DFT results

Sn3ZnO4 in Amm2 / HSE06+D3 / distance from Zn to its farthest first-shell neighbor 2.024 Å
ordered RuCuZn$_{1.5}$Cd$_{0.5}$ in Fmmm, orthorhombic, (001) in-plane biaxial strain of +1% / r2SCAN / distance from Zn to its farthest first-shell neighbor 2.846 Å / (001) out-of-plane strain -0.894 %